HISS gives B on C's site next to a vacancy of Si in 4H-SiC (P63mc) (on the hexagonal site of Si and the quasi-cubic site of C, net spin 1 μB at charge 0 and 2 μB at charge -1, in a metastable form at charge 0) (remark: the same atoms are lower as another defect; may be a broken-symmetry spin state; such values missed their lab check) an Eem^vert (e⁻ capture, initial q = 0) of 1.85 eV, a vertical photoionization energy for electron emission from charge state -1 of 2.46 eV, a vertical emission energy for radiative hole capture at charge state -1 of 1.22 eV and an optical ionization energy (vertical) for hole detrapping from charge 0 of 1.84 eV.

DFT-HSE06 gives a C–Sn defect pair (C(O)–Sn(Hf)) in monoclinic hafnium oxide (No. 14) (O site, CN = 3 (Hf), d_avg = 2.08 Å, M = 0 μB (q = +2), 1 μB (q = +1), metastable at q = +1) (remark: it has rearranged away from the named sites; one charge is never the lowest (negative U); such energies were too low in their lab check) an Eem^vert (e⁻ capture, initial q = +2) of 0.11 eV and a vertical photoionization energy for electron emission from charge state +1 of 2.23 eV.

DD-r2SCAN gives an In–vacancy defect pair (In(Zn)–V(O)) in B4 zinc oxide (net magnetization 0 μB (q = +3), 1 μB (q = +2), metastable geometry for q = +3) (remark: one charge is never the lowest (negative U); the pair isn't bound at some charges; such values missed their lab check) an Eem^vert (e⁻ capture, initial q = +3) of 0.99 eV and an optical ionization energy (vertical) for hole detrapping from charge +3 of 2.36 eV.

DFT-r2SCAN predicts that B-site vanadium in c-boron nitride (spin magnetic moments of 1 and 2 μB in charge states +1 and 0, respectively) (remark: such energies were too low in their lab check) has an Eem^vert (e⁻ capture, initial q = +1) of 2.92 eV, a vertical photoionization energy for electron emission from charge state 0 of 3.91 eV, a vertical emission energy for radiative hole capture at charge state 0 of 1.09 eV and an optical ionization energy (vertical) for hole detrapping from charge +1 of 2.08 eV.

DFT-HSE06 gives P on Si's site next to interstitial H in alpha-quartz SiO2 (P3221) (net spin 1 μB at charge +1 and 0 μB at charge 0, in a metastable form at charge +1) (remark: one charge is never the lowest (negative U); such energies were too low in their lab check) an Eem^vert (e⁻ capture, initial q = +1) of 1.41 eV and an optical ionization energy (vertical) for hole detrapping from charge +1 of 6.42 eV.

DFT-HSE06 predicts that Ga-site Re in monoclinic gallium oxide (6-fold O-coordinated Ga site, mean distance 2.00 Å, total magnetic moment 1 μB for q = +3 and 2 μB for q = +2) (remark: the host also self-traps holes; such energies were too low in their lab check) has a vertical emission energy for radiative hole capture at charge state +2 of 0.13 eV and an optical ionization energy (vertical) for hole detrapping from charge +3 of 2.13 eV.

DFT-HSE06 gives a Ga–vacancy defect pair (Ga(Al)–V(N)) in wurtzite aluminum nitride (No. 186) (net magnetization 1 μB (q = 0), 0 μB (q = -1), metastable geometry for q = 0) (remark: such energies were too low in their lab check) an Eem^vert (e⁻ capture, initial q = 0) of 0.36 eV, a vertical photoionization energy for electron emission from charge state -1 of 1.93 eV, a vertical emission energy for radiative hole capture at charge state -1 of 3.67 eV and an optical ionization energy (vertical) for hole detrapping from charge 0 of 5.23 eV.

DFT-HSE06 predicts that O-site Te in α-alumina (net magnetization 1 μB (q = +3), 0 μB (q = +2), metastable geometry for q = +3) (remark: one charge is never the lowest (negative U); such energies were too low in their lab check) has an Eem^vert (e⁻ capture, initial q = +3) of 4.60 eV, a vertical photoionization energy for electron emission from charge state +2 of 7.24 eV, a vertical emission energy for radiative hole capture at charge state +2 of 0.87 eV and an optical ionization energy (vertical) for hole detrapping from charge +3 of 3.51 eV.

DD-r2SCAN gives an O self-interstitial in periclase (magnesium oxide) (spin magnetic moments of 1 and 0 μB in charge states +1 and 0, respectively) (remark: such values missed their lab check) an Eem^vert (e⁻ capture, initial q = +1) of 5.34 eV, a vertical photoionization energy for electron emission from charge state 0 of 8.51 eV, a vertical emission energy for radiative hole capture at charge state 0 of 0.12 eV and an optical ionization energy (vertical) for hole detrapping from charge +1 of 3.28 eV.

DFT-HSE06 predicts that Tc on Zr's site in monoclinic ZrO2 (P21/c) (net spin 2 μB at charge -1 and 1 μB at charge -2) (remark: the spin is unsure; the host also self-traps holes; such energies were too low in their lab check) has a vertical emission energy for radiative hole capture at charge state -2 of 3.93 eV.

HISS predicts that Ga on In's site next to a vacancy of In in bixbyite In2O3 (Ia-3) (on the In site with 6 O neighbours at a mean 2.19 Å and the In site with 6 O neighbours at a mean 2.19 Å, net spin 2 μB at charge +1 and 1 μB at charge 0) (remark: the same atoms are lower as another defect; the host also self-traps holes; such values missed their lab check) has a vertical emission energy for radiative hole capture at charge state 0 of 0.17 eV and an optical ionization energy (vertical) for hole detrapping from charge +1 of 2.65 eV.

HISS predicts that a C–C defect pair (C(Si)–C(Si)) in β-silicon nitride (net magnetization 1 μB (q = -1), 0 μB (q = -2), metastable geometry for q = -2) (remark: one charge is never the lowest (negative U); such values missed their lab check) has an Eem^vert (e⁻ capture, initial q = -1) of 0.55 eV, a vertical photoionization energy for electron emission from charge state -2 of 2.56 eV, a vertical emission energy for radiative hole capture at charge state -2 of 4.07 eV and an optical ionization energy (vertical) for hole detrapping from charge -1 of 6.08 eV.

DD-r2SCAN predicts that a Li–Li defect pair (Li(Zn)–Li(Zn)) in IGZO (No. 10) (ordered-cation model, N↑ − N↓ equivalent to 1 μB at q = +1 and 0 μB at q = 0) (remark: such values missed their lab check) has an Eem^vert (e⁻ capture, initial q = +1) of 1.60 eV and an optical ionization energy (vertical) for hole detrapping from charge +1 of 2.48 eV.

DFT-r2SCAN predicts that Zn-site Sn in zinc-blende ZnSe (No. 216) (spin magnetic moments of 0 and 1 μB in charge states +2 and +1, respectively) (remark: such energies were too low in their lab check) has an Eem^vert (e⁻ capture, initial q = +2) of 0.60 eV, a vertical photoionization energy for electron emission from charge state +1 of 1.56 eV, a vertical emission energy for radiative hole capture at charge state +1 of 0.32 eV and an optical ionization energy (vertical) for hole detrapping from charge +2 of 1.27 eV.

DFT-r2SCAN predicts that La-site C in hexagonal lanthanum oxide (No. 164) (spin magnetic moments of 1 and 0 μB in charge states +2 and +1, respectively) (remark: the same atoms are lower as another defect; such energies were too low in their lab check) has an Eem^vert (e⁻ capture, initial q = +2) of 2.98 eV.

DFT-HSE06 predicts that Au on Si's site next to interstitial Si in diamond cubic Si (Fd-3m) (net spin 1 μB at charge 0 and 0 μB at charge -1, in a metastable form at charge 0) (remark: it has rearranged away from the named sites; one charge is never the lowest (negative U); such energies were too low in their lab check) has an Eem^vert (e⁻ capture, initial q = 0) of 0.14 eV, a vertical photoionization energy for electron emission from charge state -1 of 0.86 eV, a vertical emission energy for radiative hole capture at charge state -1 of 0.28 eV and an optical ionization energy (vertical) for hole detrapping from charge 0 of 1.00 eV.

DFT-r2SCAN predicts that a Si–vacancy defect pair (Si(Hf)–V(O)) in ordered Hf₀.₅Zr₀.₅O₂ (No. 7) (O site, 2 Hf + 1 Zr neighbours at a mean 2.11 Å, net moment 0 μB at charge +2 and 1 μB at charge +1) (remark: one charge is never the lowest (negative U); the host also self-traps holes; such energies were too low in their lab check) has a vertical emission energy for radiative hole capture at charge state +1 of 2.20 eV.

DFT-HSE06 predicts that P-site Sn in zinc-blende gallium phosphide (spin magnetic moments of 2 and 1 μB in charge states +1 and 0, respectively) (remark: the spin is unsure; such energies were too low in their lab check) has an Eem^vert (e⁻ capture, initial q = +1) of 1.79 eV, a vertical photoionization energy for electron emission from charge state 0 of 2.20 eV, a vertical emission energy for radiative hole capture at charge state 0 of 0.05 eV and an optical ionization energy (vertical) for hole detrapping from charge +1 of 0.47 eV.

HISS predicts that Pd on C's site in C (Fd-3m) (net spin 2 μB at charge 0 and 3 μB at charge -1) (remark: the spin is unsure; such values missed their lab check) has an Eem^vert (e⁻ capture, initial q = 0) of 2.01 eV, a vertical photoionization energy for electron emission from charge state -1 of 2.46 eV, a vertical emission energy for radiative hole capture at charge state -1 of 3.56 eV and an optical ionization energy (vertical) for hole detrapping from charge 0 of 4.01 eV.

HISS gives a P–vacancy defect pair (P(Si)–V(Si)) in zinc-blende Si₀.₅Ge₀.₅ (ordered alloy, total magnetic moment 0 μB for q = +1 and 1 μB for q = 0) (remark: the same atoms are lower as another defect; the spin is unsure; a lower electronic state was found; such values missed their lab check) an Eem^vert (e⁻ capture, initial q = +1) of 0.95 eV, a vertical photoionization energy for electron emission from charge state 0 of 1.34 eV and an optical ionization energy (vertical) for hole detrapping from charge +1 of 0.40 eV.

DFT-HSE06 gives Ti-site Pd in rutile (titanium dioxide) (spin magnetic moments of 0 and 1 μB in charge states 0 and -1, respectively) (remark: depends on the cell's size; the host also self-traps holes; such energies were too low in their lab check) a vertical emission energy for radiative hole capture at charge state -1 of 0.86 eV and an optical ionization energy (vertical) for hole detrapping from charge 0 of 2.81 eV.

HISS gives interstitial Fe in wurtzite GaN (P63mc) (net spin 4 μB at charge +2 and 3 μB at charge +1) (remark: such values missed their lab check) an Eem^vert (e⁻ capture, initial q = +2) of 1.18 eV, a vertical photoionization energy for electron emission from charge state +1 of 2.61 eV, a vertical emission energy for radiative hole capture at charge state +1 of 1.45 eV and an optical ionization energy (vertical) for hole detrapping from charge +2 of 2.88 eV.

DD-r2SCAN predicts that Y-site Ni in bixbyite yttrium oxide (Y site, CN = 6 (O), d_avg = 2.28 Å, M = 1 μB (q = -2), 0 μB (q = -3), metastable at q = -2) (remark: it has rearranged away from the named sites; a lower electronic state was found; the host also self-traps holes; such values missed their lab check) has a vertical emission energy for radiative hole capture at charge state -3 of 5.08 eV.

DFT-r2SCAN gives Sb on Cd's site in zinc-blende CdTe (F-43m) (net spin 1 μB at charge +2 and 0 μB at charge +1) (remark: one charge would lose its carrier to a band; such energies were too low in their lab check) an Eem^vert (e⁻ capture, initial q = +2) of 1.12 eV.